DFT (PBEsol) predicts that Ir₃O₈Ru (R-3) has an enthalpy of mixing ΔH_mix from the Pa-3 end members RuO₂ and IrO₂ of -5.690 meV/atom.